First-principles data

monoclinic LaSe2 (P21/c) by r2SCAN meta-GGA => maximum directional lattice thermal conductivity at room temperature from the Boltzmann transport equation with r2SCAN 2.32 W/(m K)
cubic ordered Mg0.75Cd0.25Se (P-43m) by r2SCAN+rVV10 => maximum directional lattice thermal conductivity at room temperature from the Boltzmann transport equation with r2SCAN 8.50 W/(m K)